formula; space group; system; theory; remark; result
Ag2HgGeTe4(100) surface; I-42m, No. 121; film thickness 9.5 Å; DFT-PBEsol; -; surface formation energy 0.4 J/m^2
ordered Cs2MgSn0.5Si0.5; Amm2, No. 38; -; DFT-HSE06; -; enthalpy of formation -0.1 eV/atom
MgLaCuP2; P3m1, No. 156; antimony on the magnesium site (Sb(Mg)), 1 in every 6 substituted; DFT-HSE06; doubtful; "net μ_spin per cell 0.500 Bohr magnetons; largest on-site spin moment 0.031 Bohr magnetons"
Ti3Mn5In; Imm2, No. 44; -; MACE-MPA-0 (machine-learned potential); -; θ_D from elastic constants 370.6 K
LiBa2RuO6(110) surface; Fm-3m, No. 225; film thickness 8.5 Å; DFT-HSE06; -; net magnetization 0.1 μ_B/atom
TiTa2Ru4Al; -; slab cut parallel to the (110) plane, slab thickness of about 9 Å; DFT-HSE06; -; calculated band gap 0.0 eV
La2Ag3CuAl4; C222, No. 21; strontium on the lanthanum site (Sr(La)), 1 in every 6 substituted; DFT-r2SCAN; -; density of states N(E) averaged over approximately E_F ± 0.4 eV 0.539 states/eV per atom
Sr2Pt2In(100) surface; C2/c, No. 15; film thickness 14.9 Å; DFT-PBEsol; -; work function Φ 2.9 eV